First-principles data

With DFT (PBEsol), we obtain for Er2Ni2Sn [P4/mbm] a minimum plasma energy ħω_p over all directions of 3.59 eV, a largest principal value of the plasma frequency tensor of 5.18 eV, a root mean square Fermi velocity of 4.61 10⁵ m/s, a product of bulk resistivity and electron mean free path of 13.9 10⁻¹⁶ Ω m², a ρ0λ along the optimal transport axis of 9.8 10⁻¹⁶ Ω m² and a ρ0λ along the worst transport axis of 17.5 10⁻¹⁶ Ω m².
With DFT (r2SCAN), we obtain for Fe13Ge2 [No. 2] a minimum plasma energy ħω_p over all directions of 3.87 eV, a largest principal value of the plasma frequency tensor of 4.19 eV, a plasma frequency for light polarized along a of 4.18 eV, a plasma frequency ωp along b of 4.01 eV, a plasma energy along the c direction of 3.90 eV and a root mean square Fermi velocity of 3.82 10⁵ m/s.
Calculations on ScNi4P3 [No. 123] with DFT (r2SCAN) yield a minimum plasma energy ħω_p over all directions of 4.65 eV, a largest principal value of the plasma frequency tensor of 5.01 eV, a plasma frequency for light polarized along a of 5.01 eV, a plasma frequency ωp along b of 5.01 eV, a plasma energy along the c direction of 4.65 eV and a root mean square Fermi velocity of 4.55 10⁵ m/s.
Calculations on L10 MnGa with DFT (r2SCAN) yield a minimum plasma energy ħω_p over all directions of 3.12 eV, a largest principal value of the plasma frequency tensor of 4.57 eV, a plasma frequency for light polarized along a of 3.12 eV, a plasma frequency ωp along b of 3.12 eV, a plasma energy along the c direction of 4.57 eV and a root mean square Fermi velocity of 4.72 10⁵ m/s.
Calculations on Sc2ZnN [No. 63] with DFT (r2SCAN) yield a minimum plasma energy ħω_p over all directions of 1.35 eV, a largest principal value of the plasma frequency tensor of 4.28 eV, a plasma frequency for light polarized along a of 4.28 eV, a plasma frequency ωp along b of 1.35 eV, a plasma energy along the c direction of 2.19 eV and a root mean square Fermi velocity of 3.26 10⁵ m/s.
Calculations on Sr2Zn2Al [Immm] with DFT (r2SCAN) yield a minimum plasma energy ħω_p over all directions of 2.69 eV, a largest principal value of the plasma frequency tensor of 5.32 eV, a plasma frequency for light polarized along a of 5.32 eV, a plasma frequency ωp along b of 4.44 eV, a plasma energy along the c direction of 2.69 eV and a root mean square Fermi velocity of 5.74 10⁵ m/s.